Q: What does LDA give for a perovskite (BaZrO₃)_8 cell with 1 O missing and Er occupying 2 of the Zr positions (lowest arrangement found, stress-free, space group Pmm2, pseudocubic axes a ≤ b ≤ c) (remark: not checked against measurements; includes local shifts around the defects)?
A: The mean polar displacement Δ_Zr along a is 0.000 Å, the mean Zr polar displacement along the b axis is 0.026 Å and the polar displacement parallel to c averaged over zirconium sites is 0.000 Å.